With r2SCAN+rVV10, we obtain for tetragonal (P42/nmc) HfO2 with Al on 6.25% of the cation sites and W on 3.12% of the cation sites (stress-free, one quasi-random Hf29Al2WO64 cell) (remark: the tetragonal cell is distorted, and is tetragonal only on average) a volume per cation site of 33.07 Å³.

With HSE06 ΔSCF on r2SCAN geometries, we obtain for the nearest metal to an H on metal at an O vacancy holding one H (charge +1) in amorphous InGaZnO4 (cooled at 3 K/ps) (remark: not checked against measurements; a learned potential made the glass; some sites include a lasting rearrangement of the glass) a dispersion (1 s.d.) of gallium 2p core-level shifts among the 10 such sites occupied by gallium of 0.26 eV and a dispersion (1 s.d.) of zinc 2p core-level shifts among the 9 such sites occupied by zinc of 0.30 eV.

Calculations on Zn dissolved in TaN (tantalum mononitride) (P6̄m2, hexagonal) (element-rich limits at μ_i = μ_i(pure element) or where a vacancy formation energy reaches zero, other compounds neglected) with PBEsol on r2SCAN geometries (remark: the same calculation in r2SCAN missed its lab check; may not be converged with the cell's size; this route is in doubt) yield an equilibrium E_a for N-vacancy-assisted diffusion from the ground-state site, Ta-rich of 7.41 eV and a N-rich equilibrium activation enthalpy of diffusion via V_N, with its most stable site as the zero of energy of 15.41 eV.

Calculations on a C_O-Hf_Zr pair in monoclinic zirconium oxide (P2₁/c, monoclinic) (charge +1, spin 1/2, on the O site with 3 Zr at a mean 2.09 Å, about C1 symmetry, nucleus: Zr with 7 O at 2.07 to 2.25 Å, 3.06 Å from the atom with the most spin) with HSE06 yield a quadrupole interaction constant eQV_zz/h for zirconium-91 of -36.0 MHz, an electric field gradient asymmetry parameter of 0.27, an atomic spin population (Voronoi partitioning) of 0.011 electrons, a s-projected spin magnetization within the atom's PAW sphere of 0.002 electrons and a N_d↑ − N_d↓ in the atom's PAW sphere of 0.007 electrons.

Calculations on NH₂ on θ-CuAl₂(101), Al/Cu termination with r2SCAN+rVV10//rev-vdW-DF2 (remark: the same calculation in rev-vdW-DF2 missed its lab check) yield a ΔE_form (ref. NH₃(g) and H₂(g)) of -1.13 eV.

Calculations on an Y_Al-V_N pair in wurtzite aluminum nitride (charge 0, spin 1/2, about Cs symmetry, nucleus: N with 4 Al at 1.87 to 1.90 Å, 3.68 Å from the atom with the most spin, mean of 2 alike) with r2SCAN on HSE06 geometries (remark: in a test radical the isotropic part was over 25% off the all-electron value) yield a ¹⁴N Fermi contact hyperfine constant of 18.6 MHz and a ¹⁴N anisotropic hyperfine constant b (A∥ = a + 2b) of 2.01 MHz.

With r2SCAN ΔSCF on r2SCAN+rVV10 geometries, we obtain for a surface N atom (bonded to 2 H and Si, and to Ta of the adsorbate; donating an H bond to N; 0.1 Å below the adsorbate-free surface's top heavy atom) beside intact adsorbed TaCl5 on Si(100)-(2×1), with one NH2 and one H on each dimer, and every NH2 on the same side of the row (coverage 0.85 per nm²) (remark: its lab check passed, but had no case like this) a binding energy E_b of the nitrogen 1s level with respect to the vacuum level of the surface without adsorbates (calibrated to one measured line) of 403.22 eV.

Calculations on the reaction RuCp2* → Ru(Cp)* + (Cp)* on Ru(10-15) precovered with 1.8 (Cp) per nm² (1.69 nm² of surface per periodic cell) with optB88-vdW//rev-vdW-DF2 (remark: the same calculation in rev-vdW-DF2 missed its lab check on clean surfaces' barriers) yield a saddle-point energy with respect to the gaseous reactant of -2.36 eV.

Calculations on K dissolved in TiAl₃ (titanium trialuminide) (I4/mmm, tetragonal) (element-rich limits at μ_i = μ_i(pure element) or where a vacancy formation energy reaches zero, other compounds neglected) with r2SCAN (remark: this method missed its lab check) yield an equilibrium E_a for Al-vacancy-assisted diffusion from the ground-state site, Ti-rich of 2.86 eV and an Al-rich equilibrium activation enthalpy of diffusion via V_Al, with its most stable site as the zero of energy of 4.62 eV.

Calculations on Hf on Al's site next to a vacancy of Al in θ-Al2O3 (C2/m) (charge +1, spin 3/2, on the Al site with 4 O at a mean 1.77 Å and the Al site with 4 O at a mean 1.77 Å, about Cs symmetry, nucleus: Al with 6 O at 1.81 to 2.01 Å, 3.51 Å from the atom with the most spin) with HSE06 (remark: the ground state is unsure) yield a ²⁷Al nuclear quadrupole coupling constant (NQCC) of -6.45 MHz, an electric field gradient asymmetry parameter of 0.64, an atomic spin population (Voronoi partitioning) of -0.003 electrons, a s-projected spin magnetization within the atom's PAW sphere of -0.003 electrons and a spin-up minus spin-down p occupation in the atom's PAW sphere of -0.004 electrons.

With PBEsol on HSE06 geometries, we obtain for interstitial vanadium in diamond-cubic germanium (at the measured lattice, charge +1, spin 2, about Td symmetry, nucleus: Ge with 4 Ge at 2.44 to 2.45 Å, 6.19 Å from the atom with the most spin, mean of 12 alike) (remark: not a gapped ground state in this method) an atomic spin population (Voronoi partitioning) of 0.008 electrons.

With r2SCAN ΔSCF on r2SCAN+rVV10 geometries, we obtain for a C atom (bonded to 3 H and Al; one of 2 alike) of intact adsorbed AlMe2(OiPr) on clean (001)-oriented monoclinic HfO₂ surface (adsorbate coverage of 0.95 per nm²) (remark: not checked against measurements; the surface is metastable, as it has a lower form; at best metastable, as a reacted form is lower; a bond of the surface opens) a C 1s photoelectron binding-energy shift ΔE_b, taking C bonded to 3 H and Al in gaseous Me2Al(O-i-Pr) as zero of -1.08 eV, an initial-state part of the C 1s shift (relative to C bonded to 3 H and Al in gaseous AlMe2(OiPr)) of -0.08 eV and a screening contribution to the C 1s CLS vs. C bonded to 3 H and Al in gas-phase dimethylaluminum isopropoxide of -1.00 eV.

With DD-RSH-CAM, we obtain for Mn_Mo in 2H-molybdenum diselenide (remark: less sure for a partly filled d or f shell; a charge may not be stable; this method missed its lab check) a (+/0) donor level above the valence band of 0.32 eV, a (+/0) donor level below the conduction band of 1.06 eV, a (0/-) acceptor level above the valence band of 0.43 eV and a (0/-) acceptor level below the conduction band of 0.96 eV.

With r2SCAN, we obtain for a Ca_Y-Hᵢ pair in bixbyite yttrium(III) oxide (charge 0, C1 symmetry, local vibrational mode: the 2nd highest of 3, a bend or wag of H across its bond to O) a harmonic wavenumber ν̃ of 939 cm-1, a wavenumber ν̃ in the harmonic approximation for ²H on the defect's H site of 688 cm-1 and a harmonic LVM frequency with one ¹⁶O located 0.98 Å from the defect H replaced by ¹⁸O of 938 cm-1.

Calculations on polar orthorhombic (Pca21) HfO2 with Sc on 12.5% of the cation sites and Mo on 6.25% of the cation sites (stress-free, one quasi-random Hf26Sc4Mo2O64 cell, uniform polarization reversal through the tetragonal structure) with r2SCAN (remark: the same calculation in r2SCAN+rVV10 missed its lab check; the tetragonal structure is distorted; real films switch at far lower fields) yield a forward-switching intrinsic E_c, from the steepest gradient of the energy–polarization path of 13.8 MV/cm and an intrinsic coercive field from the maximum slope of the switching path, backward of 12.0 MV/cm.

Calculations on an O atom (bonded to 4 In; 2.70 Å from the defect) at interstitial H (charge -1; as a hydroxyl; nearest metals In at 2.6 Å, In at 2.6 Å, In at 2.9 Å, In at 3.2 Å and In at 3.5 Å) in amorphous In-Ga-O with In:Ga = 3:1 with r2SCAN (remark: not checked against measurements; a learned potential made the glass; metals trap two of the electrons, and in HSE06 such forms are almost never as stable as charge +1; without the cell's charged background, about 0.2 eV higher per unit of positive charge; with the core hole its sign may differ) yield an initial-state chemical shift of the O 1s binding energy from its mean in the defect-free film of 0.13 eV and a ΔE_B(O 1s, initial state) with respect to the same site in the defect-free cell of 0.07 eV.

Calculations on Ru on Zn's site in wurtzite ZnO (P63mc) (charge 0, spin 2, about Cs symmetry, nucleus: O with 4 Zn at 1.96 to 1.98 Å, 5.0 Å from the atom with the most spin, mean of 4 alike) with DD-PBE0 on HSE06 geometries (remark: the sign means little, as η is near 1) yield a C_Q(¹⁷O) of 0.28 MHz.

With PBEsol, we obtain for the fcc Cu Σ5(210)[001] symmetric tilt grain boundary with substitutional Al (one aluminum atom for every 0.14 nm² of grain boundary, elongated normal to it at 0 K with transverse dimensions constrained, 30-site bicrystal of least width 3.6 Å, boundaries separated by 12 Å, strain based on the clean bicrystal's length, positive values tensile) a normal stress at 0% elongation of -3.4 GPa, a normal stress at 3% elongation of 2.7 GPa, a normal stress at 6% elongation of 8.1 GPa, a normal stress at 9% elongation of 12.3 GPa, a normal stress at 12% elongation of 15.5 GPa and a normal stress at 15% elongation of 17.9 GPa.

With RPBE on r2SCAN geometries, we obtain for Bi_Ta in TaSi₂ (tantalum disilicide) (P6₂22, hexagonal) (element-rich limits at μ_i = μ_i(pure element) or where a vacancy formation energy reaches zero, other compounds neglected) (remark: not checked against measurements) a dissolution energy of Bi from bulk Bi (Ta-rich) of 6.41 eV and a dissolution energy of Bi from bulk Bi (Si-rich) of 5.08 eV.

With PBEsol at r2SCAN's lattice, we obtain for a Mn_Ga-Si_Ga pair in α-gallium(III) nitride (charge +1, Cs symmetry, local vibrational mode: the 2nd highest of 8) (remark: may lie within the host's longitudinal optical band) a harmonic wavenumber ν̃ of 762 cm-1.

Calculations on a Ga atom (in C2H6Ga; bonded to 2 C, and to Cl of the surface) of reacted GaMe3 (split into C2H6ClGa (with Cl from the slab, with no bond to the surface) and CH3 (on Si)) on α-cristobalite SiO₂(101) surface with 4.9 Cl atoms per nm² (adsorbate coverage of 0.61 per nm²) with PBEsol ΔSCF on r2SCAN+rVV10 geometries (remark: its lab check passed, but had no case like this; its calibration, in a metal, may not carry over; other products may be lower) yield a binding energy E_b of the gallium 2p3/2 level with respect to the vacuum level of the surface without adsorbates (calibrated to one measured line) of 1123.26 eV.

With HSE06 on r2SCAN geometries, we obtain for interstitial He at the core of the basal 30° Shockley partial dislocation with Si core atoms in SiC (silicon carbide) (P6₃mc, hexagonal) (4H polytype, Burgers vector 1/3⟨1-100⟩, line along ⟨11-20⟩, glide plane (0001), core structure: glide set, with its core atoms paired along the line, one defect per 12.3 Å of line) (remark: the same calculation in r2SCAN missed its lab check in Si) a defect–dislocation binding energy for q = 0, positive for attraction of 0.61 eV.

Calculations on the reaction Mg-O + NH3 → Mg-NH2 + H-O of one molecule with one Mg-O bond in vitreous CaMgSi₂O₆ (at one 2.19 Å bond picked as typical, with the attacked Mg bonded to 6 O, and the leaving O to 1 Si, 2 Mg and 1 Ca at angles of 93°, 113° and 138° to the bond) with r2SCAN+rVV10 (remark: barely checked against measurements; a learned potential made the glass; other bonds change too; probably about 0.2 eV too low, to judge by coupled cluster on molecules; the search is unsure in glasses with a metal; includes the molecule's move from another atom, where it may react more easily) yield a transition-state energy above the molecule's lowest state beside the bond of 1.92 eV.

With RPBE//rev-vdW-DF2, we obtain for the bond-breaking step HCOOH* → COOH* + hydrogen adatom on molybdenum (110) with a preadsorbed (CH₃)₃CN density of 1.7 nm⁻² (1.75 nm² of surface per periodic cell) (remark: any barrier to entering the layer is left out) a saddle-point energy with respect to the gaseous reactant of -0.44 eV.

With r2SCAN+rVV10//rev-vdW-DF2, we obtain for the surface step SiH₂Cl₂* → SiHCl₂* + H* on the Ni termination of δ-Ni₂Si(100) (cell axes b < a < c) covered beforehand with 5.7 CO per nm² (1.05 nm² of surface per periodic cell) (remark: the same calculation in rev-vdW-DF2 missed its lab check on clean surfaces' barriers; the layer rearranges into a higher form than its reference, and a lower one may exist) a reverse activation energy relative to the separately adsorbed products of 0.08 eV, a saddle-point energy with respect to the gaseous reactant of -1.55 eV and a TS energy shift, covered minus clean surface, gas-referenced of 0.53 eV.

Calculations on Hf on Si's site next to a vacancy of N in beta-Si3N4 (P63/m) (charge 0, spin 1/2, on the N site with 3 Si at a mean 1.73 Å, about Cs symmetry, nucleus: N with 3 Si at 1.72 to 1.73 Å, 3.82 Å from the atom with the most spin, mean of 2 alike) with HSE06 yield a ¹⁴N Fermi contact hyperfine constant of 4.45 MHz, a ¹⁴N anisotropic hyperfine constant b (A∥ = a + 2b) of 0.86 MHz, a ¹⁴N nuclear quadrupole coupling constant of -2.26 MHz, an electric field gradient asymmetry parameter of 0.14, an atomic spin population (Voronoi partitioning) of 0.014 electrons and a s-projected spin magnetization within the atom's PAW sphere of 0.002 electrons.

Calculations on an In atom (bonded to 6 O at 2.09 to 2.37 Å) in amorphous In-Ga-Zn oxide (In:Ga:Zn = 5:1:3) (defect-free, quenched sample 5) with r2SCAN with semicore states (remark: such values missed their lab check, which had only other elements; a learned potential made the glass) yield a QCC C_Q for In-115 of -282 MHz.

Calculations on a random distribution of silicon vacancies in RhSi (rhodium silicide) (Pnma, orthorhombic) (Si-site fraction 24%, overall site fraction 12.0/100) with PBEsol (remark: the lattice partly rebuilt itself on relaxing; a cell changed shape, which a film might not allow; not fully relaxed) yield a minimum interatomic distance r_min for Si-Si pairs of 2.41 Å, a shortest Si–Rh distance of 2.25 Å and a minimum interatomic distance r_min for Rh-Rh pairs of 2.53 Å.

With HISS, we obtain for a Ge dangling bond (backed by two Si and one Ge) with P in place of the Ge near the interface of SiO2 on relaxed Si0.25Ge0.75(001) (z = 1.4 Å into Si₀.₂₅Ge₀.₇₅, with z = 0 at interface 1) (remark: one site in one model; not checked against measurements) a passivation reaction energy (negative if exothermic) exchanging atoms with black P and Ge (Fermi level at mid-gap of Si0.25Ge0.75) of -1.08 eV.

Calculations on a N_O-Hᵢ pair in rutile stannic oxide (P4₂/mnm, tetragonal) (charge 0, Cs symmetry, local vibrational mode: the 3rd highest of 4, a bend or wag of H across its bond to N) with r2SCAN yield an isotopic shift in harmonic frequency on replacing the defect's ¹⁴N with ¹⁵N of -3.1 cm-1.

With RPBE//rev-vdW-DF2, we obtain for the reaction NH3* + Cl* → NH2* + HCl* on Al-terminated Ni2Al3(10-11) (remark: a lower minimum lies just before the saddle) an E_a relative to separately adsorbed reactants of 1.66 eV.

Calculations on a Ge vacancy near the SiO₂/Si₀.₇₅Ge₀.₂₅(001) interface (Si₀.₇₅Ge₀.₂₅ strained to Si) (4.7 Å deep in Si₀.₇₅Ge₀.₂₅ from interface 2, site coordinated by 1 Ge and 3 Si) with r2SCAN (remark: one site in one model; the defect moves or rebonds away from this site; not converged with the cell's size; the same calculation in HSE06 missed its lab check) yield a U_eff (q = -2) of 0.69 eV.